Simulation summary

FePt₂Sn₄ [P1̄], substitutional nickel on the iron site (Ni_Fe), 1 out of 4; DFT-PBEsol; ΔE_sub: -0.81 eV
Ga2Al3AsSb4 [Cm], (010) surface, 8.6 Å film; r2SCAN+D3(BJ)-ATM; E_surf: 0.72 J m-2